Calculated properties

crystal  space group  case  theory  lattice thermal conductivity along c at 300 K by the Boltzmann equation in HSE06 [W/(m K)]
BaSr2HgHf2Zr2O12  C2  temperature: 300  HSE  1.52